Calculated properties

| formula | symmetry | functional | result |
|---|---|---|---|
| Na3LiZr3Se8 | R-3m | r²SCAN | basal-plane hole effective mass 0.75 m_0; hole mass parallel to the c-axis 2.3 m_0 |
| La6AuSn2 | P-62m | r²SCAN | Drude plasma energy ħΩ_p 1.77 eV; root-mean-square Fermi velocity 2.35 ×10⁵ m/s; product of electrical resistivity ρ and carrier mean free path λ 40.0 ×10⁻¹⁶ Ω m²; smallest intraband plasma frequency 1.52 eV; largest intraband plasma frequency 2.18 eV; resistivity–mean free path product along the best axis 26.5 ×10⁻¹⁶ Ω m² |
| Ca3AgAl8 | R3m | r²SCAN | abs. cross section per particle volume (small sphere in water, 400–700 nm) 15 μm²/μm³; abs. cross section per particle volume (small sphere in water, 700–1350 nm) 4.2 μm²/μm³ |
| Na2UPuTe4 | P2/m | r2SCAN+rVV10 | magnetic moment per atom 1.00 Bohr magnetons per atom |
| YPd6Cu5 | Cmmm | r²SCAN | interband contribution to ε2 at 0.5 eV 76; interband contribution to ε2 at 0.75 eV 34; interband contribution to ε2 at 1 eV 24; interband contribution to ε2 at 1.25 eV 23; interband contribution to ε2 at 1.5 eV 21; interband contribution to ε2 at 2 eV 20 |
| Rb3Ac2BiSe6 | C2/m | r2SCAN+rVV10 shifted to the HSE06 gap | static refractive index n(0) 2.38; high-frequency dielectric constant ε∞ 5.64; refractive index at 589 nm 2.56; Δn (long-wavelength limit) 0.134; 589 nm birefringence 0.185; Abbe coefficient 9.4 |
| Sc3CoGa2 | Pnma | r²SCAN | distance between the nearest cobalt and gallium atoms 2.42 angstrom; distance between the nearest scandium and cobalt atoms 2.63 angstrom; distance between the nearest scandium and gallium atoms 2.76 angstrom |
| V2O3F | C2 | r2SCAN+U | absolute difference between majority- and minority-spin VBM energies 1.81 eV; spin splitting between the conduction band edges 1.23 eV |
| pyrochlore In2Ir2O7 | - | r²SCAN | average Bader volume per In atom 12.1 Å^3; average Bader volume per Ir atom 12.2 Å^3; average Bader volume per O atom 11.0 Å^3 |
| Ba2Nd2Fe4O11 | Cmmm | r2SCAN+U | splitting between the top valence band and the next same-spin band 0.00 eV |
| Ba5Sb | P4/mmm | r²SCAN | principal component of the electric field gradient at the antimony site 9.46 ×10²¹ V/m²; asymmetry parameter η of the Sb EFG tensor 0.00; Sb NQCC (absolute value) 124 MHz; position of the highest-frequency peak in the antimony NQR spectrum 37.3 MHz |
| Fe5Rh2Pt | I4/mmm | r²SCAN | B0 202 GPa |